DFT results

[rev-vdW-DF2//r²SCAN+rVV10] amorphous HfO2 with 6.7 OH per nm², reaction [C4H9S]* + Hf(NMe2)4 → NMe2* + [C4H9S]Hf(NMe2)3 (Hf(NMe2)4 = tetrakis(dimethylamido)hafnium) at a full inhibitor layer of butanethiol (bound by BuSH + OH* → C4H9S* + H2O; 3.3 per nm²), less one molecule per cell,, 1.19 nm² cell (remark: not checked against measurements; one patch of a glass that a learned potential made; other bonds change too): overall reaction energy, separated reactants to separated products = 0.37 eV
[optB88-vdW//rev-vdW-DF2] the reaction CCHCHCHCO* → CHCHCHC* + CO* on Rh(111) (remark: not checked against measurements): ΔE of reaction with adsorbates at infinite separation = -0.60 eV
[r²SCAN+rVV10] H-covered Si(001)-2×1, strained by +3.0% in its plane, reaction H(g) + H* → H2(g) (abstraction by a radical) at a surface Si atom, periodic surface cell, 2.51 nm² (remark: not checked against measurements): reaction energy ΔE, separated reactants → separated products = -1.19 eV, pre-desorption reaction energy, from separated reactants to adsorbed products = -1.21 eV, desorption energy of the gaseous product = 0.02 eV
[r²SCAN+rVV10] bare W(110), reaction Mo(PhEt)2 → C16H19Mo* + H* (by C-H scission; Mo(PhEt)2 = bis(ethylbenzene)molybdenum) at a full inhibitor layer of acetylacetone (enol) (bound by Hacac → C5H7O2* + ½ H2; 2.7 per nm²), 1.48 nm² cell (remark: not checked against measurements): adsorbed-product state energy with respect to the isolated reactants = 0.62 eV